Calculated properties

tetragonal ScCoFeGe2 [I-4m2] | r²SCAN+rVV10 | density of states within about 0.2 eV of the Fermi level: 0.511 states/eV per atom
PtCu3 [Pm-3m], +3% uniaxial strain along [110], other dimensions held | PET-OMAD-S (machine-learned potential) | energy relative to the unstrained cell: 8.870 meV/atom | uniaxial stress, positive in tension: 7.077 GPa
hexagonal V2GaC [P6_3/mmc], biaxially strained by +1.5% in the (0001) plane | r²SCAN | density of states within about 0.2 eV of the Fermi level: 0.562 states/eV per atom | energy relative to the unstrained cell: 5.172 meV/atom | mean in-plane stress, positive in tension: 4.723 GPa
monoclinic Sr6As3I2Cl [C2/m] | GGA-PBEsol | formation energy: -1.6 eV/atom
cubic MnZn3O4 [P-43m] | rigid-ion Morse (force field) | shear modulus (Hill average): 31.36 GPa | Young's modulus (Hill average): 87.23 GPa | highest zone-centre vibration of the computed cell: 605.8 cm⁻¹ | energy of mixing from ZnO and MnO in the F-43m structure: 5.907 meV/atom | Poisson's ratio (Hill average): 0.391 | longitudinal speed of sound in a polycrystal: 5.699 km/s
monoclinic SrCaSc2P2O2 [Pm] | r²SCAN+rVV10 | formation energy: -2.3 eV/atom
Cs2NaScH6 [Fm-3m] | GGA-PBEsol | volume: 17 Å³/atom
tetragonal Pb3SnSe4 [P4/mmm] | HSE | formation energy: -0.6 eV/atom
cubic Ta3CrRu4 [Im-3m] | AM05 | volume: 15 Å³/atom
MgHfRuCu [F-43m] | HSE | lowest optical phonon at the zone centre (negative if imaginary): 146.7 cm⁻¹
CaCdSi [P63/mmc] | vdW-DF3-opt2 | calculated band gap: 0.0 eV
tetragonal MnCuAl2 [P4/mmm] | r²SCAN | volume: 13 Å³/atom